Computed values

Formula, Case, Method, Remark, Quadrupole coupling C_Q of ¹⁷O [MHz]
amorphous In-Ga-Zn oxide (In:Ga:Zn = 1:2:1), "O atom (bonded to 2 In and 2 Ga; to 1 In and 2 Ga without the defect; 3.38 Å from the defect) at an O vacancy (charge +2; the missing O was bonded to 1 In, 1 Ga and 1 Zn; nearest metals Ga at 1.9 Å, Zn at 2.1 Å, In at 3.0 Å, In at 3.1 Å and In at 3.4 Å)", LAK on r2SCAN geometries, such values missed their lab check; a learned potential made the glass; the structure isn't a minimum in HSE06; includes a lasting rearrangement of the glass, 2.97
amorphous In-Ga oxide (In:Ga = 1:2), "O atom (bonded to 1 In and 2 Ga at 1.82 to 2.52 Å), defect-free, quenched sample 7", LAK on r2SCAN geometries, such values missed their lab check; a learned potential made the glass, -4.34